Simulation summary

When gaseous CoCl2(NH2) (name: amidodichlorocobalt) is calculated with binary-encounter-Bethe (BEB) theory on G0W0 levels//ωB97X-D3(BJ) (remark: not checked against measurements), the total EI cross section (100 eV) is 12.3 Å², the total EI cross section (200 eV) is 10.3 Å², the total EI cross section (500 eV) is 6.38 Å² and the total EI cross section (1000 eV) is 3.97 Å².
We ran r2SCAN+rVV10 on an isolated slab with 6 metal-atom layers built from bulk P21/c Hf₀.₅Zr₀.₅O₂ in the (1̄11) orientation (Hf and Zr in alternate planes, with 2 H2O taken up on each face, doped with 2 Gd for Hf and 1 O vacancy per 44 Å² cell, dopants in the outermost cation layer at the face with the higher vacuum level before doping) (remark: not checked against measurements) and found that its energy of solution of bixbyite Gd₂O₃ with formation of monoclinic HfO₂ is -0.225 eV per Gd.
We ran r2SCAN+rVV10 on rev-vdW-DF2 geometries on an ordered monolayer of the sulfonic acid C4H10O3S (R-SO3H → RSO3* + ½ H2, R = butyl) on pristine Au(111) (4.58 molecules per nm², 1 per cell) (remark: this kind of calculation missed its lab check; such changes were mostly too negative; without the herringbone reconstruction) and found that its work function change upon coating is -1.50 eV.
We ran r2SCAN on an N(Si)2 dangling-bond defect near the Si(001)/Si₂N₂O interface (4.7 Å into the amorphous Si2N2O from interface 2, total charge 0, reaction: N• + H2 → N-H + H) (remark: one path at one site in one model; the released atom ends up bonded, not free; r2SCAN's zero-point terms may not suit the hybrids; only H's modes are counted; not checked against measurements) and found that its ZPE(TS) − ZPE(initial state), H isotope is -0.127 eV, its zero-point energy of the transition state minus that of the reactant state, with deuterium is -0.090 eV, its ZPE correction to the reverse activation energy (H) is -0.126 eV, its zero-point vibrational energy correction to the reverse activation barrier, deuterium isotope is -0.089 eV, its change in reaction energy due to zero-point energy, for hydrogen is -0.001 eV and its zero-point energy correction to the reaction energy, with deuterium is -0.001 eV.
When a Ga atom (bonded to 5 O and 1 H; to 5 O without the defect; 1.72 Å from the defect) at interstitial H (charge -1; as H on metal; nearest metals Zn at 1.7 Å, Ga at 1.7 Å, Zn at 2.7 Å, Zn at 3.0 Å and Zn at 3.1 Å) in a-GaZnO (Ga:Zn = 1:2) is calculated with r2SCAN (remark: such values missed their lab check; a learned potential made the glass; usually not the lowest form at this charge), the quadrupole interaction constant C_Q of the ⁷¹Ga nucleus is 15.9 MHz and the EFG tensor asymmetry is 0.70.
We ran r2SCAN+rVV10 on the reaction Si-Si + HBr → Si-Br + H-Si of one molecule with one Si-Si bond in hydrogenated a-SiC containing 42 atom % H (Si₄₀C₄₄H₆₀ supercell) (at one 2.39 Å bond picked as typical, with the attacked Si bonded to 1 H, 2 C and 1 Si, and the leaving Si to 2 C and 2 Si at angles of 95°, 115° and 130° to the bond, in the product) (remark: the glass is a bond-switching model) and found that its separation between the attacked Si and the departing Si is 3.67 Å, its interatomic distance from the attacked Si center to the Br of the reacting molecule is 2.23 Å, its Br–H distance (Br from the molecule, H the transferred atom) is 2.53 Å and its leaving Si–transferred H separation is 1.47 Å.
When the band of the Si-O stretch of O bonded to Mo and Si (the lower in wavenumber of 2 such; one mode per cell) at the reacting site before the step O-H* + (O)2MoCl3* → (O)3MoCl2* + HCl (earlier: MoCl5 binds at O-H and loses Cl as HCl, then the grafted group loses Cl as HCl to another O-H) on amorphous SiO₂ with 4.1 OH/nm² (1.5 nm² cell) is calculated with r2SCAN+rVV10 (remark: such values missed their lab check in r2SCAN+rVV10; one small patch, and a learned potential made the glass; noisy force constants; less sure, as it couples to atoms that were held), the vibrational frequency in the harmonic approximation is 835 cm-1 and the harmonic wavenumber with deuterium substituted for hydrogen is 846 cm-1.
We ran HISS on Ca on Ga's site next to Si on Ga's site in wurtzite GaN in P63mc (net spin 1 μB at charge +1 and 0 μB at charge 0) (remark: such values missed their lab check) and found that its E(q = +1, Req of q = 0) − E(q = +1, Req of q = +1) is 0.70 eV, its S (q = +1, from the q = 0 geometry) is 18, its effective phonon energy ħΩ in charge state +1, along the +1/0 configuration coordinate is 34 meV, its E(q = 0, Req of q = +1) − E(q = 0, Req of q = 0) is 0.76 eV, its S (q = 0, from the q = +1 geometry) is 18 and its effective phonon energy ħΩ in charge state 0, along the +1/0 configuration coordinate is 37 meV.